Computed values

* Sr2Ca2Pt3 (R-3m): r2SCAN interband ε2 (0.5 eV) 48, interband ε2 (0.75 eV) 45, interband ε2 (1 eV) 28, interband ε2 (1.25 eV) 16, interband ε2 (1.5 eV) 13, interband ε2 (2 eV) 16
* Y3Ir2PtSn3 (P-62m): r2SCAN interband ε2 (3 eV) 17, interband ε2 (5 eV) 9.6
* Pd6GaSb (P4/mmm): r2SCAN interband ε2 (3 eV) 13, interband ε2 (5 eV) 5.9
* Sc2Pt2Ga (Immm): r2SCAN interband ε2 (0.5 eV) 62, interband ε2 (0.75 eV) 30, interband ε2 (1 eV) 21, interband ε2 (1.25 eV) 15, interband ε2 (1.5 eV) 13, interband ε2 (2 eV) 12
* BaPdSb (I41md): r²SCAN+rVV10 interband ε2 (3 eV) 6.3, interband ε2 (5 eV) 5.8
* Ag12GaSn3 (P4/mmm): r2SCAN interband ε2 (0.5 eV) 69, interband ε2 (0.75 eV) 39, interband ε2 (1 eV) 25, interband ε2 (1.25 eV) 18, interband ε2 (1.5 eV) 14, interband ε2 (2 eV) 5.0
* TiCoPtGa (F-43m): r2SCAN interband ε2 (3 eV) 22, interband ε2 (5 eV) 10
* Zr2Al5Si (Pbam): r2SCAN interband ε2 (3 eV) 16, interband ε2 (5 eV) 13
* Ba2Sr5Bi3P2 (I4/mmm): r²SCAN+rVV10 interband ε2 (3 eV) 11, interband ε2 (5 eV) 4.0
* Ag5Au (P-62m): r2SCAN interband ε2 (0.5 eV) 64, interband ε2 (0.75 eV) 15, interband ε2 (1 eV) 5.9, interband ε2 (1.25 eV) 3.3, interband ε2 (1.5 eV) 2.8, interband ε2 (2 eV) 2.3
* ScMgIrPd (P4mm): r2SCAN interband ε2 (3 eV) 8.3, interband ε2 (5 eV) 9.9
* LaNi2RuB (P4/mmm): r2SCAN interband ε2 (3 eV) 17, interband ε2 (5 eV) 10
* Ca2Pd5Cu2Ge (P4/mbm): r2SCAN interband ε2 (0.5 eV) 60, interband ε2 (0.75 eV) 38, interband ε2 (1 eV) 27, interband ε2 (1.25 eV) 20, interband ε2 (1.5 eV) 23, interband ε2 (2 eV) 20
* MgZrPt2Zn2 (P-3m1): r2SCAN interband ε2 (0.5 eV) 78, interband ε2 (0.75 eV) 41, interband ε2 (1 eV) 24, interband ε2 (1.25 eV) 21, interband ε2 (1.5 eV) 18, interband ε2 (2 eV) 17
* La2Pd2Pt6Sb (Amm2): r2SCAN interband ε2 (3 eV) 13, interband ε2 (5 eV) 6.8
* YbNi4As2 (P42/mnm): r2SCAN interband ε2 (3 eV) 8.2, interband ε2 (5 eV) 6.7
* Sr2NiPd3As4 (P-4m2): r2SCAN interband ε2 (3 eV) 5.8, interband ε2 (5 eV) 7.4
* CaRh4In (F-43m): r2SCAN interband ε2 (3 eV) 10, interband ε2 (5 eV) 8.0
* AgAu3Si (Amm2): r2SCAN interband ε2 (3 eV) 8.2, interband ε2 (5 eV) 5.4
* Ti3TaCo2 (P4/mmm): r2SCAN interband ε2 (3 eV) 23, interband ε2 (5 eV) 10
* Hf3Pd4Zn4 (Immm): r2SCAN interband ε2 (3 eV) 12, interband ε2 (5 eV) 8.3
* C14 Laves phase ScTc2 (P63/mmc): r2SCAN interband ε2 (0.5 eV) 81, interband ε2 (0.75 eV) 75, interband ε2 (1 eV) 63, interband ε2 (1.25 eV) 52, interband ε2 (1.5 eV) 41, interband ε2 (2 eV) 31
* Ba2AgIn3Sn4 (P-4m2): r2SCAN interband ε2 (0.5 eV) 40, interband ε2 (0.75 eV) 25, interband ε2 (1 eV) 16, interband ε2 (1.25 eV) 15, interband ε2 (1.5 eV) 24, interband ε2 (2 eV) 24
* VFeIrAl (F-43m): r2SCAN interband ε2 (3 eV) 21, interband ε2 (5 eV) 10
* Sr3Zn2Bi4 (C2/m): r²SCAN+rVV10 interband ε2 (3 eV) 19, interband ε2 (5 eV) 6.2
* PdAsS (P213): r2SCAN interband ε2 (3 eV) 15, interband ε2 (5 eV) 6.0
* SrLaPt10 (Pmmm): r2SCAN interband ε2 (3 eV) 13, interband ε2 (5 eV) 6.2
* ordered Ta0.5Nb0.5SiSb (P4mm): r2SCAN interband ε2 (3 eV) 25, interband ε2 (5 eV) 22
* Y2AgIn2 (Amm2): r2SCAN interband ε2 (3 eV) 16, interband ε2 (5 eV) 7.2
* YHfPt4Si2 (Amm2): r2SCAN interband ε2 (3 eV) 17, interband ε2 (5 eV) 11
* CuZr4Te8 (F-43m): r²SCAN+rVV10 interband ε2 (3 eV) 5.5, interband ε2 (5 eV) 9.9
* BaCaSn (P-62m): r2SCAN interband ε2 (0.5 eV) 3.0, interband ε2 (0.75 eV) 2.7, interband ε2 (1 eV) 4.2, interband ε2 (1.25 eV) 13, interband ε2 (1.5 eV) 17, interband ε2 (2 eV) 20